DFT results

HISS gives C on O's site next to Sn on Hf's site in monoclinic HfO2 (P21/c) (on the O site with 3 Hf neighbours at a mean 2.08 Å, net spin 0 μB at charge +2 and 1 μB at charge +1, in a metastable form at charge +2) (remark: a lower electronic state was found; one charge is never the lowest (negative U); the host also self-traps holes; such values missed their lab check) a PL band width W(0 K) for hole capture by the +1 state of 0.56 eV.